Compound; Symmetry; Case; Functional; Result
monoclinic Ti4GeSb7; Pm, monoclinic; neutral titanium vacancy (V_Ti) (site 4 of 4), 24-atom host supercell; DFT-HSE06; mean density of states in a window of roughly ±0.4 eV centred on EF 0.366 states/eV per atom
Ni3Fe; Cm; neutral O interstitial, 32-atom cell; DFT-r2SCAN; "mean density of states in a window of roughly ±0.4 eV centred on EF 0.853 states/eV per atom; spin polarization ratio near the Fermi energy -66.47 %; net spin magnetisation per cell 40.83 μ_B; highest spin magnetic moment among all atomic sites 3.071 μ_B"